Simulation summary

RPBE on rescaled r2SCAN geometries predicts that interstitial N paired with Ti substituting for Cu in Cu (copper) (#225) (108-site supercell, pair separation 1.83 Å, 4 common host neighbors, N coordinated by 5 Cu) (remark: not checked against measurements) has an Eb (positive if bound) of 1.453 eV.
PBEsol on rescaled r2SCAN geometries gives the Cu-F pair (Cu on Al's site and F off-centre on a vacant Al site) in Al (Fm-3m) (108-site supercell, 2.40 Å apart, on lattice sites 2.82 Å apart, sharing no host neighbours, F beside 2 Al) (remark: the same calculation in r2SCAN missed its lab check on indium's pairs in Cu and Ag; takes r2SCAN's k-mesh correction, which is too large for this functional; may include binding to the vacancy beside F; may not be converged with the k-mesh) an Eb (positive if bound) of 0.094 eV.
HSE06+rVV10 on r2SCAN+rVV10 geometries gives single In atom on freestanding 1H-MoS2 monolayer with two adjacent S column vacancies (four S atoms missing) (remark: the same calculation in r2SCAN+rVV10 missed its lab check) a −ΔE_ads at the most stable site, relative to the free atom of 3.14 eV, a saddle-point energy for permeation relative to the free atom of -0.77 eV, a most favorable site energy, adatom on the perfect sheet as reference of -1.65 eV and a relative energy of the pass-through transition state (zero: adatom on pristine sheet) of 0.72 eV.
rev-vdW-DF2 on r2SCAN+rVV10 geometries predicts that Al adatom on freestanding 1H-MoS2 (monolayer, ε = 2% biaxial tension) with one S vacancy on each side, nearest to each other (remark: the same calculation in r2SCAN+rVV10 missed its lab check) has a −ΔE_ads at the most stable site, relative to the free atom of 2.63 eV, a saddle-point energy for permeation relative to the free atom of -0.75 eV, a most favorable site energy, adatom on the perfect sheet as reference of -0.84 eV and a relative energy of the pass-through transition state (zero: adatom on pristine sheet) of 1.05 eV.
r2SCAN+rVV10 on rev-vdW-DF2 geometries predicts that one Zn atom on free-standing monolayer 1H-NbS2 with one S vacancy in the upper face (remark: this method missed its lab check; noisy, as this method makes the sheet falsely magnetic) has a −ΔE_ads at the most stable site, relative to the free atom of 1.39 eV, a saddle-point energy for permeation relative to the free atom of 1.30 eV, a most favorable site energy, adatom on the perfect sheet as reference of -0.16 eV and a relative energy of the pass-through transition state (zero: adatom on pristine sheet) of 2.54 eV.
r2SCAN+rVV10 gives one Sb adatom on free-standing monolayer 1H-MoS2 with one Mo replaced by Nb (remark: this method missed its lab check) a −ΔE_ads at the most stable site, relative to the free atom of 1.39 eV, a saddle-point energy for permeation relative to the free atom of 5.32 eV, a relative energy of the deepest site (zero: Sb atom in its bulk) of 1.40 eV, a transition-state energy for passing through the sheet, relative to bulk Sb of 8.11 eV, a most favorable site energy, adatom on the perfect sheet as reference of -1.11 eV and a relative energy of the pass-through transition state (zero: adatom on pristine sheet) of 5.60 eV.